{"formula": "NiTa₃Si₄", "sg": "Pm, no. 6", "case": "under biaxial strain of -4.5% in the (001) plane, other dimensions fixed", "xc": "RPBE", "energy relative to the unstrained structure [meV atom⁻¹]": 94.80, "average in-plane stress (tensile positive) [GPa]": -25.26}
{"formula": "InAu", "sg": "Pm-3m, no. 221", "xc": "PBE+D3(BJ)", "remark": "doubtful: it includes the strain energy of another functional's geometry", "ΔE relative to Cm [meV atom⁻¹]": -26.81}
{"formula": "PbSiCO", "sg": "P3m1, no. 156", "xc": "DFT (PBEsol)", "volumetric mass density [g/cm^3]": 6.359, "average nearest-neighbour interatomic distance [Å]": 1.934, "lattice constant a [Å]": 3.238, "lattice constant c [Å]": 7.570, "average distance from the Pb site to its 4 nearest neighbors [Å]": 2.527}
{"formula": "alpha-GaN", "case": "+2% biaxial strain parallel to (0001)", "xc": "DFT (PBE)", "ε_⊥ (normal to the (0001) plane) [%]": -0.870}
{"formula": "In4GaAlAs6", "sg": "P3m1", "xc": "MACE-MPA-0 (machine-learned potential)", "formation energy from the elements [eV/atom]": -0.3}
{"formula": "HfSn3S3Se5", "sg": "Pm", "xc": "HSE06 hybrid DFT", "remark": "doubtful: the step to a band edge, which was taken from another method's bands, may not hold here", "calculated band-gap energy [eV]": 0.3}
{"formula": "Bi2Te2Se", "sg": "R-3m", "case": "-4.5% biaxial strain in the (0001) plane, other dimensions held", "xc": "DFT-LDA", "lowest Γ-point phonon frequency excluding acoustic modes (imaginary reported as negative) [cm^-1]": 50.09}
{"formula": "Ta₅Ti₃C₄", "sg": "P3m1, no. 156", "case": "-1% axial strain in the [0001] direction", "xc": "PET-MAD-S 1.6 (machine-learned potential)", "average volume per atom [Å³ per atom]": 13}
{"formula": "Pb₃Si₄C₅Ge₂", "sg": "Cm, no. 8", "xc": "MACE-MPA-0 (machine-learned potential)", "formation energy from the elements [eV/atom]": 0.4}
{"formula": "Al2Cu", "sg": "I4/mmm", "case": "+2% uniaxial strain along [100], other dimensions held", "xc": "EAM (force field)", "energy relative to the unstrained structure [meV atom⁻¹]": 5.046, "tension-positive uniaxial stress [GPa]": 5.875}
{"formula": "GeSi2", "sg": "I-4m2", "xc": "GFN1-xTB (tight binding)", "calculated band-gap energy [eV]": 0.4}
{"formula": "MoS₂", "case": "2D form, under an in-plane biaxial strain of -1.2%", "xc": "RPBE", "electron band mass [m_e]": 0.50}
{"formula": "SnC", "sg": "P6₃mc, no. 186", "xc": "PET-OMat-S (machine-learned potential)", "average volume per atom [Å³ per atom]": 16}
{"formula": "AlGaAs₂", "sg": "C222, no. 21", "case": "+1.5% biaxial strain parallel to (010)", "xc": "DFT (PBE)", "energy relative to the unstrained structure [meV atom⁻¹]": 3.374, "average in-plane stress (tensile positive) [GPa]": 1.509}
{"formula": "FeMo", "sg": "Cmme, no. 67", "xc": "DFT (PBEsol)", "N(E) within ~0.2 eV of E_F [states/eV per atom]": 0.760, "near-E_F spin polarization [%]": 0.89, "maximum local spin moment [μB]": 2.215}
{"formula": "MoTiC₂", "sg": "R-3m, no. 166", "case": "at 9 GPa", "xc": "PET-MAD-S 1.6 (machine-learned potential)", "average volume per atom [Å³ per atom]": 10}